| Compound | System | Method | Remark | C_Q(¹⁷O) [MHz] | Electric field gradient asymmetry parameter |
|---|---|---|---|---|---|
| amorphous InGaZnO4 of low density (5.53 g/cm³) | O atom (bonded to 1 Ga and 3 Zn; 3.73 Å from the defect) at an O vacancy (charge 0; the missing O was bonded to 2 In and 1 Ga; nearest metals Ga at 1.2 Å, In at 1.8 Å, In at 2.6 Å, Ga at 3.3 Å and Zn at 3.6 Å) | r2SCAN meta-GGA | such values missed their lab check; a learned potential made the glass | 2.54 | 0.26 |